Relaxed structures from a DFT study of Pd on Si's site at the Lomer edge dislocation in Si (Fd-3m)

They can include metastable forms and reference structures, such as a clean host or a free molecule. Learned potentials proposed many of the starting structures, and made any amorphous part.

The defect in the dipole's cell (PdSi559, charge -1, net moment 1 μB), relaxed in r2SCAN:
560
Lattice="19.118 -19.3038 -1.9265 19.1181 19.3038 1.9234 0 0 15.3992" pbc="T T T"
Si 19.196 -17.245 -0.002
Si 21.213 -15.863 -0.002
Si 17.384 -15.84 -0.002
Si 15.895 -11.675 -0.001
Si 19.629 -11.733 -0.002
Si 23.469 -11.726 -0.002
Si 12.122 -11.562 -0.003
Si 25.449 -10.361 -0.002
Si 14.046 -10.295 -0.001
Si 17.785 -10.31 -0.001
Si 21.552 -10.336 -0.002
Si 8.275 -6.475 0
Si 12.116 -6.474 -0.001
Si 15.832 -6.303 -0.001
Si 19.547 -6.169 -0.001
Si 23.411 -6.143 -0.002
Si 27.363 -6.025 -0.002
Si 31.284 -6.042 -0.002
Si 10.195 -5.24 -0.001
Si 6.492 -5.024 0
Si 13.899 -5.023 -0.001
Si 17.584 -4.806 -0.001
Si 21.412 -4.773 -0.001
Si 25.306 -4.718 -0.002
Si 33.343 -4.739 -0.002
Si 29.339 -4.577 -0.002
Si 9.005 -1.243 -0.001
Si 11.387 -1.244 0
Si 5.411 -0.764 0
Si 14.982 -0.76 -0.001
Si 1.541 -0.707 0
Si 18.867 -0.681 -0.001
Si 26.707 -0.688 -0.003
Si 35.905 -0.665 -0.003
Si 22.829 -0.469 0
Si 31.961 -0.549 -0.002
Si 18.848 -18.59 1.924
Si 17.576 -14.482 1.923
Si 21.393 -14.491 1.923
Si 19.529 -13.102 1.923
Si 23.394 -13.129 1.923
Si 15.823 -12.989 1.924
Si 10.191 -9.02 1.923
Si 14.05 -9.009 1.923
Si 17.79 -8.971 1.923
Si 21.557 -8.942 1.921
Si 25.452 -8.923 1.922
Si 29.314 -8.923 1.923
Si 8.261 -7.751 1.924
Si 12.123 -7.751 1.924
Si 15.894 -7.619 1.923
Si 23.474 -7.553 1.92
Si 19.635 -7.545 1.92
Si 27.381 -7.475 1.922
Si 10.196 -3.993 1.924
Si 6.586 -3.722 1.925
Si 13.809 -3.721 1.925
Si 17.402 -3.445 1.921
Si 21.258 -3.369 1.9
Si 25.207 -3.315 1.923
Si 33.474 -3.342 1.924
Si 29.357 -3.146 1.95
Si 8.508 -2.478 1.924
Si 11.885 -2.478 1.925
Si 4.989 -2.099 1.925
Si 15.406 -2.095 1.923
Si 19.21 -2.032 1.917
Si 35.576 -2.02 1.923
Si 23.119 -1.937 1.891
Si 27.158 -1.935 1.919
Si 31.58 -1.903 1.925
Si 7.936 1.898 1.924
Si 12.443 1.897 1.924
Si 3.936 2.025 1.925
Si 16.438 2.029 1.925
Si 20.284 2.081 1.925
Si 23.97 2.059 1.86
Si 34.514 2.101 1.92
Si 27.601 2.436 1.89
Si 30.991 2.478 1.918
Si 10.189 3.113 1.924
Si 6.041 3.346 1.924
Si 14.334 3.346 1.925
Si 18.271 3.45 1.928
Si 22.083 3.499 1.948
Si 25.641 3.635 1.884
Si 32.914 3.722 1.923
Si 29.279 3.969 1.914
Si 8.256 7.489 1.924
Si 12.128 7.486 1.925
Si 16.033 7.573 1.925
Si 19.869 7.571 1.926
Si 23.609 7.616 1.921
Si 27.372 7.731 1.92
Si 10.194 8.931 1.925
Si 14.056 8.936 1.925
Si 17.95 8.963 1.925
Si 21.722 8.982 1.924
Si 25.453 9.003 1.923
Si 29.304 9.001 1.922
Si 23.683 12.992 1.923
Si 16.114 13.139 1.924
Si 19.978 13.109 1.924
Si 18.116 14.499 1.924
Si 21.931 14.487 1.924
Si 19.197 -17.245 3.848
Si 21.214 -15.862 3.848
Si 17.387 -15.839 3.848
Si 15.894 -11.675 3.848
Si 19.629 -11.732 3.847
Si 23.469 -11.725 3.847
Si 12.121 -11.564 3.845
Si 25.448 -10.36 3.847
Si 14.044 -10.296 3.847
Si 17.784 -10.31 3.847
Si 21.552 -10.336 3.846
Si 8.275 -6.476 3.849
Si 15.832 -6.304 3.847
Si 19.55 -6.165 3.837
Si 23.405 -6.149 3.844
Si 27.36 -6.031 3.849
Si 10.195 -5.24 3.849
Si 6.493 -5.025 3.85
Si 13.898 -5.025 3.849
Si 17.584 -4.805 3.845
Si 21.416 -4.765 3.829
Si 25.298 -4.726 3.84
Si 33.342 -4.739 3.849
Si 9.004 -1.244 3.849
Si 11.385 -1.245 3.85
Si 5.411 -0.764 3.85
Si 14.977 -0.762 3.848
Si 1.54 -0.707 3.85
Si 18.851 -0.698 3.848
Si 35.903 -0.663 3.847
Si 26.669 -0.555 3.813
Si 31.96 -0.543 3.846
Si 7.545 0.546 3.849
Si 12.84 0.546 3.849
Si 3.604 0.67 3.85
Si 16.782 0.674 3.848
Si 20.658 0.725 3.841
Si 24.521 0.793 3.812
Si 34.093 0.768 3.847
Si 28.113 1.241 3.839
Si 30.497 1.243 3.843
Si 10.19 4.575 3.849
Si 6.167 4.745 3.849
Si 25.587 4.973 3.814
Si 33.013 5.025 3.847
Si 29.3 5.222 3.837
Si 8.229 6.04 3.849
Si 12.152 6.038 3.85
Si 23.679 6.298 3.843
Si 27.367 6.44 3.834
Si 31.22 6.462 3.843
Si 21.724 10.319 3.848
Si 25.456 10.289 3.847
Si 19.88 11.742 3.849
Si 23.614 11.679 3.848
Si 22.121 15.844 3.849
Si 18.297 15.87 3.849
Si 20.313 17.252 3.848
Si 12.114 -6.477 3.85
Si 31.289 -6.051 3.859
Si 29.341 -4.596 3.86
Si 22.73 -0.653 3.851
Si 14.212 4.744 3.85
Si 18.1 4.817 3.853
Si 21.898 4.841 3.865
Si 16.102 6.173 3.852
Si 19.956 6.216 3.86
Si 14.06 10.369 3.851
Si 17.953 10.352 3.851
Si 16.038 11.738 3.85
Si 12.138 11.818 3.851
Si 18.848 -18.59 5.773
Si 17.578 -14.481 5.773
Si 21.394 -14.49 5.773
Si 19.53 -13.1 5.773
Si 23.394 -13.129 5.772
Si 15.825 -12.987 5.774
Si 10.186 -9.03 5.774
Si 14.049 -9.011 5.773
Si 17.791 -8.969 5.769
Si 21.554 -8.943 5.771
Si 25.449 -8.925 5.772
Si 29.313 -8.924 5.774
Si 8.262 -7.752 5.774
Si 12.118 -7.758 5.774
Si 15.892 -7.619 5.772
Si 23.471 -7.555 5.77
Si 19.636 -7.541 5.765
Si 27.378 -7.478 5.773
Si 10.194 -3.994 5.774
Si 6.584 -3.722 5.774
Si 13.806 -3.722 5.774
Si 17.393 -3.452 5.772
Si 21.222 -3.422 5.771
Si 25.169 -3.335 5.77
Si 33.463 -3.339 5.772
Si 29.315 -3.112 5.769
Si 8.506 -2.478 5.774
Si 11.883 -2.479 5.774
Si 4.987 -2.098 5.775
Si 15.401 -2.097 5.773
Si 19.2 -2.044 5.771
Si 23.063 -2.009 5.772
Si 35.569 -2.017 5.772
Si 27.058 -1.883 5.76
Si 31.567 -1.893 5.771
Si 7.937 1.897 5.774
Si 12.446 1.896 5.774
Si 3.937 2.025 5.775
Si 16.448 2.025 5.774
Si 20.307 2.059 5.772
Si 24.098 2.093 5.767
Si 34.518 2.102 5.771
Si 27.616 2.472 5.766
Si 30.997 2.476 5.77
Si 10.191 3.113 5.774
Si 6.042 3.346 5.774
Si 14.341 3.344 5.774
Si 18.288 3.441 5.774
Si 22.114 3.467 5.773
Si 25.692 3.715 5.768
Si 32.919 3.723 5.772
Si 29.305 3.988 5.77
Si 8.255 7.489 5.774
Si 12.128 7.486 5.775
Si 16.033 7.573 5.777
Si 19.867 7.576 5.781
Si 23.614 7.614 5.769
Si 27.368 7.724 5.762
Si 10.193 8.931 5.775
Si 14.056 8.936 5.776
Si 17.948 8.967 5.779
Si 21.725 8.98 5.772
Si 25.456 9.003 5.772
Si 29.301 8.996 5.767
Si 23.683 12.992 5.773
Si 16.113 13.14 5.775
Si 19.979 13.109 5.775
Si 18.116 14.499 5.774
Si 21.931 14.487 5.774
Si 19.197 -17.245 7.698
Si 21.214 -15.862 7.698
Si 17.387 -15.838 7.698
Si 15.898 -11.671 7.699
Si 19.628 -11.731 7.698
Si 23.468 -11.725 7.698
Si 12.122 -11.563 7.702
Si 25.447 -10.361 7.698
Si 14.045 -10.294 7.7
Si 17.788 -10.304 7.698
Si 21.551 -10.335 7.698
Si 8.274 -6.476 7.699
Si 12.112 -6.478 7.697
Si 15.828 -6.306 7.698
Si 19.536 -6.183 7.698
Si 23.4 -6.156 7.698
Si 27.353 -6.029 7.698
Si 31.276 -6.035 7.697
Si 10.193 -5.24 7.699
Si 6.492 -5.025 7.699
Si 13.896 -5.026 7.698
Si 17.579 -4.809 7.698
Si 21.399 -4.794 7.698
Si 25.293 -4.729 7.698
Si 33.337 -4.736 7.698
Si 29.316 -4.567 7.697
Si 9.003 -1.244 7.699
Si 11.385 -1.245 7.699
Si 5.41 -0.764 7.7
Si 14.977 -0.763 7.699
Si 1.54 -0.707 7.7
Si 18.851 -0.703 7.699
Si 22.727 -0.66 7.699
Si 35.902 -0.663 7.697
Si 26.665 -0.547 7.697
Si 31.958 -0.543 7.697
Si 7.545 0.546 7.699
Si 12.841 0.546 7.699
Si 3.603 0.67 7.7
Si 16.784 0.672 7.699
Si 20.66 0.717 7.698
Si 24.532 0.771 7.699
Si 34.094 0.769 7.697
Si 28.117 1.247 7.697
Si 30.5 1.247 7.698
Si 10.191 4.575 7.699
Si 6.167 4.745 7.699
Si 14.215 4.742 7.699
Si 18.11 4.809 7.699
Si 21.923 4.818 7.699
Si 25.603 5.014 7.698
Si 33.015 5.025 7.698
Si 29.308 5.232 7.697
Si 8.229 6.04 7.699
Si 12.154 6.037 7.699
Si 16.109 6.168 7.699
Si 19.972 6.2 7.699
Si 23.679 6.307 7.698
Si 27.385 6.464 7.698
Si 31.228 6.469 7.697
Si 21.727 10.316 7.698
Si 25.458 10.287 7.698
Si 14.061 10.366 7.703
Si 17.95 10.358 7.7
Si 16.035 11.741 7.7
Si 19.882 11.74 7.699
Si 23.616 11.678 7.698
Si 12.14 11.813 7.706
Si 22.118 15.845 7.698
Si 18.292 15.871 7.699
Si 20.31 17.253 7.698
Si 18.849 -18.59 9.623
Si 17.577 -14.482 9.624
Si 21.393 -14.49 9.623
Si 19.529 -13.101 9.623
Si 23.394 -13.129 9.623
Si 15.824 -12.987 9.623
Si 10.191 -9.02 9.626
Si 14.051 -9.008 9.625
Si 17.791 -8.969 9.628
Si 21.555 -8.943 9.624
Si 25.45 -8.925 9.623
Si 29.314 -8.924 9.621
Si 8.261 -7.751 9.625
Si 12.123 -7.751 9.624
Si 15.895 -7.617 9.625
Si 23.471 -7.555 9.625
Si 19.637 -7.54 9.631
Si 27.379 -7.478 9.623
Si 10.194 -3.994 9.624
Si 6.584 -3.722 9.624
Si 13.806 -3.723 9.623
Si 17.392 -3.453 9.624
Si 21.222 -3.422 9.625
Si 25.169 -3.335 9.626
Si 33.463 -3.339 9.623
Si 29.316 -3.113 9.626
Si 8.506 -2.478 9.624
Si 11.883 -2.479 9.624
Si 4.987 -2.098 9.624
Si 15.401 -2.097 9.624
Si 19.2 -2.044 9.626
Si 23.062 -2.009 9.625
Si 35.57 -2.018 9.622
Si 27.058 -1.883 9.635
Si 31.567 -1.893 9.623
Si 7.937 1.897 9.624
Si 12.446 1.896 9.624
Si 3.937 2.025 9.624
Si 16.448 2.025 9.624
Si 20.307 2.059 9.625
Si 24.099 2.094 9.631
Si 34.519 2.102 9.622
Si 27.617 2.472 9.628
Si 30.997 2.476 9.626
Si 10.191 3.113 9.624
Si 6.042 3.346 9.624
Si 14.341 3.344 9.624
Si 18.289 3.441 9.624
Si 22.115 3.466 9.625
Si 25.693 3.716 9.628
Si 32.919 3.723 9.623
Si 29.305 3.988 9.625
Si 8.255 7.488 9.624
Si 12.129 7.484 9.624
Si 16.036 7.569 9.622
Si 19.869 7.575 9.618
Si 23.615 7.615 9.627
Si 27.369 7.723 9.635
Si 10.193 8.929 9.624
Si 14.06 8.929 9.623
Si 17.949 8.965 9.62
Si 21.726 8.98 9.624
Si 25.456 9.004 9.624
Si 29.301 8.996 9.628
Si 23.682 12.992 9.623
Si 16.11 13.142 9.624
Si 19.977 13.109 9.623
Si 18.114 14.499 9.623
Si 21.93 14.487 9.623
Si 19.196 -17.245 11.548
Si 21.213 -15.862 11.547
Si 17.384 -15.84 11.548
Si 15.895 -11.675 11.549
Si 19.629 -11.732 11.549
Si 23.469 -11.725 11.548
Si 12.122 -11.561 11.55
Si 25.448 -10.36 11.548
Si 14.046 -10.294 11.549
Si 17.784 -10.31 11.55
Si 21.552 -10.336 11.549
Si 8.275 -6.475 11.549
Si 12.116 -6.474 11.549
Si 31.29 -6.052 11.535
Si 27.36 -6.031 11.546
Si 10.195 -5.239 11.549
Si 6.492 -5.024 11.549
Si 13.9 -5.023 11.55
Si 33.343 -4.74 11.545
Si 29.342 -4.597 11.535
Si 9.004 -1.244 11.549
Si 11.386 -1.245 11.549
Si 5.411 -0.764 11.549
Si 14.977 -0.763 11.549
Si 1.54 -0.707 11.549
Si 22.731 -0.652 11.547
Si 35.903 -0.664 11.547
Si 31.961 -0.543 11.549
Si 7.545 0.546 11.549
Si 12.84 0.546 11.549
Si 3.604 0.67 11.549
Si 16.782 0.674 11.55
Si 34.094 0.768 11.547
Si 10.19 4.575 11.549
Si 6.167 4.745 11.549
Si 14.212 4.743 11.549
Si 18.101 4.816 11.546
Si 21.9 4.84 11.535
Si 33.015 5.026 11.547
Si 8.229 6.04 11.549
Si 12.152 6.037 11.549
Si 16.103 6.171 11.547
Si 19.957 6.214 11.539
Si 21.724 10.319 11.548
Si 25.456 10.289 11.549
Si 14.062 10.364 11.544
Si 17.953 10.352 11.547
Si 16.038 11.737 11.547
Si 19.88 11.742 11.547
Si 23.614 11.679 11.548
Si 12.141 11.812 11.542
Si 22.118 15.844 11.548
Si 18.293 15.87 11.548
Si 20.31 17.252 11.548
Si 15.833 -6.303 11.55
Si 19.55 -6.164 11.559
Si 23.405 -6.149 11.551
Si 17.585 -4.805 11.552
Si 21.417 -4.764 11.568
Si 25.299 -4.726 11.556
Si 18.852 -0.698 11.55
Si 26.67 -0.555 11.581
Si 20.659 0.725 11.556
Si 24.524 0.792 11.585
Si 28.114 1.241 11.555
Si 30.498 1.244 11.553
Si 25.587 4.973 11.582
Si 29.301 5.223 11.558
Si 23.68 6.298 11.553
Si 27.368 6.439 11.562
Si 31.221 6.463 11.551
Si 29.358 -3.146 13.445
Si 18.849 -18.591 13.473
Si 17.577 -14.482 13.473
Si 21.393 -14.491 13.473
Si 19.529 -13.102 13.473
Si 23.394 -13.129 13.472
Si 15.823 -12.99 13.473
Si 10.191 -9.02 13.474
Si 14.05 -9.009 13.473
Si 17.79 -8.971 13.474
Si 21.557 -8.942 13.474
Si 25.452 -8.923 13.473
Si 29.314 -8.923 13.472
Si 8.261 -7.751 13.474
Si 12.122 -7.751 13.474
Si 15.894 -7.618 13.474
Si 23.474 -7.553 13.475
Si 19.635 -7.544 13.476
Si 27.381 -7.475 13.474
Si 10.196 -3.993 13.474
Si 6.586 -3.722 13.474
Si 13.81 -3.719 13.474
Si 17.402 -3.445 13.476
Si 21.258 -3.368 13.497
Si 25.206 -3.314 13.473
Si 33.474 -3.342 13.471
Si 8.508 -2.478 13.474
Si 11.885 -2.478 13.474
Si 4.989 -2.098 13.474
Si 15.407 -2.094 13.474
Si 19.21 -2.032 13.48
Si 35.575 -2.02 13.471
Si 23.119 -1.936 13.507
Si 27.158 -1.936 13.474
Si 31.581 -1.903 13.47
Si 7.936 1.897 13.474
Si 12.443 1.897 13.474
Si 3.936 2.025 13.474
Si 16.439 2.028 13.474
Si 20.286 2.081 13.472
Si 23.975 2.057 13.538
Si 34.515 2.101 13.473
Si 27.602 2.435 13.503
Si 30.993 2.478 13.478
Si 10.189 3.113 13.474
Si 6.041 3.346 13.474
Si 14.335 3.345 13.474
Si 18.272 3.449 13.471
Si 22.086 3.497 13.452
Si 25.644 3.637 13.512
Si 32.916 3.723 13.47
Si 29.28 3.969 13.48
Si 8.255 7.489 13.474
Si 12.128 7.486 13.473
Si 16.033 7.573 13.473
Si 19.869 7.571 13.472
Si 23.609 7.616 13.475
Si 27.372 7.731 13.476
Si 10.193 8.93 13.473
Si 14.056 8.935 13.472
Si 17.95 8.963 13.473
Si 21.722 8.982 13.472
Si 25.453 9.003 13.473
Si 29.304 9.001 13.473
Si 23.683 12.992 13.473
Si 16.114 13.138 13.472
Si 19.978 13.109 13.473
Si 18.116 14.498 13.473
Si 21.931 14.487 13.473
Si 7.546 0.546 15.399
Si 12.842 0.547 15.399
Si 3.604 0.67 15.399
Si 16.788 0.679 15.399
Si 20.674 0.753 15.398
Pd 24.735 0.786 15.401
Si 34.093 0.763 15.396
Si 28.109 1.152 15.397
Si 30.5 1.238 15.397
Si 10.189 4.575 15.399
Si 6.167 4.745 15.399
Si 14.211 4.744 15.399
Si 18.1 4.816 15.399
Si 21.904 4.827 15.398
Si 25.591 4.995 15.398
Si 33.014 5.024 15.397
Si 29.303 5.227 15.397
Si 8.229 6.04 15.399
Si 12.151 6.039 15.399
Si 16.102 6.173 15.399
Si 19.963 6.208 15.398
Si 23.673 6.3 15.398
Si 27.374 6.45 15.398
Si 31.223 6.464 15.396
Si 21.724 10.318 15.398
Si 25.456 10.289 15.398
Si 14.06 10.368 15.398
Si 17.953 10.351 15.398
Si 16.038 11.737 15.398
Si 19.88 11.741 15.398
Si 23.614 11.679 15.398
Si 12.138 11.818 15.397
Si 22.12 15.844 15.398
Si 18.297 15.869 15.398
Si 20.312 17.252 15.398
